Calculated properties

According to DFT (r2SCAN), FrCs5H2F4 (C2/m) has a mean nearest-neighbour (NN) distance of francium for a coordination number of 6 of 3.074 Å and a mean nearest-neighbour (NN) distance of cesium for a coordination number of 6 of 3.072 Å.